Computed values

When an As substitutional on Te in beta-gallium telluride is calculated with HSE06 hybrid DFT, the (−/0) defect level above the top of the valence band is 0.04 eV and the (−/0) defect level below the bottom of the conduction band is 0.86 eV.
We ran DD-RSH-CAM on a Rb vacancy defect in RbNa2BO3 in Pmmn, #59 (remark: further charges may be stable) and found that its (−/0) defect level above the top of the valence band is 2.26 eV and its (−/0) defect level below the bottom of the conduction band is 5.35 eV.
We ran HSE06 hybrid DFT on Sb on Ge's site in CaGeO3 in P-1 (site 2i at 0.15 0.91 0.22) (remark: further charges may be stable) and found that its (−/+) defect level above the top of the valence band is 3.69 eV and its (−/+) defect level below the bottom of the conduction band is 1.53 eV.
When a S vacancy defect in CdZn4S5 in P3m1, #156 (on the 1b lattice site, (x, y, z) = (1/3, 2/3, 0.77)) is calculated with HSE06 hybrid DFT (remark: further charges may be stable), the (0/2+) defect level above the top of the valence band is 1.51 eV and the (0/2+) defect level below the bottom of the conduction band is 1.06 eV.